formula	method	remark	thermochemical threshold at 0 K [eV]
ionizing electron–Mo(CO)(N2) collision producing Mo(N2) + CO⁺ + 2e in the gas phase	r2SCAN-D4//ωB97X-D3(BJ)	not checked against measurements; a ground state's spin is unsure; a ligand is only loosely held, with no true bond	15.48
polar dissociation of an isolated SnI$_{3}$ molecule by electron impact to isomerized SnI$_{2}$⁺ and I⁻	r2SCAN-D4//ωB97X-D3(BJ)	not checked against measurements	6.82